Simulation summary

Ca1 Ge2 Zn3(100) (C2/m), film 14.4 angstroms in thickness by PET-MAD-S 1.6 (machine-learned potential) => surface energy 0.89 J/m2
Ag2SnS2Te (Cmc21), (100) surface, 18.4 Å film by HISS (remark: doubtful: it includes the strain energy of another functional's geometry) => surface energy 0.19 J/m2
BaPtGa2 (R-3m), (11-20) surface, 6.4 Å film by HSE (remark: doubtful: it includes the strain energy of another functional's geometry) => surface energy 0.84 J/m2
Au1 In1 Mg1(110) (F-43m), film 9.1 angstroms in thickness by GGA-PBEsol => surface energy 0.87 J/m2
Mo2 Nb2 V3(10-11) (R-3m), film 7.5 angstroms in thickness by GGA-PBEsol => surface energy 3.08 J/m2
Eu1 K1 O3 Pd1(100) (C2/m), film 12.6 angstroms in thickness by SevenNet-0 (machine-learned potential) => surface energy 0.49 J/m2
Ba1 Sr2 Zn4(100) (Immm), film 4.4 angstroms in thickness by r²SCAN => surface energy 0.57 J/m2
Mg1 Pd5 Zn2(100) (I4/mmm), film 6.1 angstroms in thickness by r²SCAN => surface energy 1.51 J/m2